{"compound": "alpha-NaS", "space_group": "P-62m, No. 189", "method": "DFT (LDA)", "electron effective mass m* [m₀]": 0.35}
{"compound": "Na2S", "space_group": "P63/mmc", "system": "at 8 GPa", "method": "DFT-PBE", "electron effective mass m* [m₀]": 0.26}
{"compound": "Li2TeO3", "space_group": "Cc", "system": "+0.5% biaxial strain in the (100) plane", "method": "DFT (LDA)", "electron effective mass m* [m₀]": 0.87}
{"compound": "HfO9Pb3Ti2", "space_group": "Pmm2, No. 25", "method": "LDA+U", "electron effective mass m* [m₀]": 0.31}
{"compound": "GeHf2O8Sn", "space_group": "Cmmm, No. 65", "system": "biaxially strained by +1.5% in the (010) plane", "method": "rev-vdW-DF2", "electron effective mass m* [m₀]": 0.32}
{"compound": "MoO6W", "space_group": "P21/m, No. 11", "system": "uniaxial strain ε = -3% along [001]", "method": "r²SCAN+rVV10", "electron effective mass m* [m₀]": 0.54}
{"compound": "HfS4Ti", "space_group": "Pc, No. 7", "method": "SCAN", "electron effective mass m* [m₀]": 0.92}
{"compound": "Pb2F3Cl", "space_group": "R3m", "method": "DFT-PBE", "electron effective mass m* [m₀]": 0.83}
{"compound": "CdO3Sn", "space_group": "R32, No. 155", "method": "DFT-PBE", "electron effective mass m* [m₀]": 0.15}
{"compound": "Bi2GeO6Zn", "space_group": "R3, No. 146", "method": "DFT-r2SCAN", "electron effective mass m* [m₀]": 0.68}
{"compound": "HgS4Zn3", "space_group": "P3m1, No. 156", "method": "DFT-r2SCAN", "electron effective mass m* [m₀]": 0.15}
{"compound": "high quartz (O2Si)", "method": "GLLB-SC", "electron effective mass m* [m₀]": 0.56, "measured": "O2Si (amorphous): electron mass = 0.5 m_e (film, tunnelling effective mass, thermally grown thin oxide, Fowler-Nordheim tunnelling)"}